Within r2SCAN with HSE06 band edges, ordered Cd0.25Zn0.75Se (P-43m, cubic) is found to have a p-type Fermi-level pinning energy relative to the valence band maximum of -0.33 eV and an n-type Fermi-level limit below the conduction band edge of -0.37 eV.
HgZnSe2 (Pna21) was studied in r2SCAN+rVV10 with HSE06 band edges, where its p-type Fermi-level pinning energy relative to the valence band maximum equals -0.33 eV and its n-type Fermi-level limit below the conduction band edge equals -0.31 eV.
Within r2SCAN with HSE06 band edges, MgSnP2 (I-42d) is found to have a p-type Fermi-level pinning energy relative to the valence band maximum of 0.63 eV and an n-type Fermi-level limit below the conduction band edge of 0.15 eV.
Within r2SCAN with HSE06 band edges, Ag3BiCd2O6 (C2/m) is found to have a p-type Fermi-level pinning energy relative to the valence band maximum of 0.87 eV and an n-type Fermi-level limit below the conduction band edge of -1.54 eV.
Na3NdSc2Te6 (C2/m) was studied in r2SCAN+rVV10 with HSE06 band edges, where its p-type Fermi-level pinning energy relative to the valence band maximum equals -0.10 eV and its n-type Fermi-level limit below the conduction band edge equals -0.30 eV.
Within r2SCAN+rVV10 with HSE06 band edges, LiTlS (P4/nmm, tetragonal) (remark: only lower bounds) is found to have a p-type Fermi-level pinning energy relative to the valence band maximum of -0.17 eV and an n-type Fermi-level limit below the conduction band edge of -0.08 eV.
antifluorite Mg2Sn (Fm-3m, cubic) was studied in r2SCAN with HSE06 band edges, where its p-type Fermi-level pinning energy relative to the valence band maximum equals -0.56 eV and its n-type Fermi-level limit below the conduction band edge equals -0.61 eV.
Within r2SCAN+rVV10 with HSE06 band edges, BaAgTeF (P4/nmm, tetragonal) is found to have a p-type Fermi-level pinning energy relative to the valence band maximum of -0.88 eV and an n-type Fermi-level limit below the conduction band edge of 1.40 eV.
Within r2SCAN with HSE06 band edges, orthorhombic LaInO3 is found to have a p-type Fermi-level pinning energy relative to the valence band maximum of 0.78 eV and an n-type Fermi-level limit below the conduction band edge of 0.36 eV.
orthorhombic-I HfO2 (Pbca, orthorhombic) was studied in r2SCAN with HSE06 band edges, where its p-type Fermi-level pinning energy relative to the valence band maximum equals 1.10 eV and its n-type Fermi-level limit below the conduction band edge equals 0.12 eV.
Ba4RhSbO8 (Cmmm, orthorhombic) was studied in r2SCAN with HSE06 band edges, where its p-type Fermi-level pinning energy relative to the valence band maximum equals 0.85 eV and its n-type Fermi-level limit below the conduction band edge equals 0.08 eV.
Within r2SCAN with HSE06 band edges, SrSc2F8 (C2/m) (remark: only lower bounds) is found to have a p-type Fermi-level pinning energy relative to the valence band maximum of 0.85 eV and an n-type Fermi-level limit below the conduction band edge of 0.08 eV.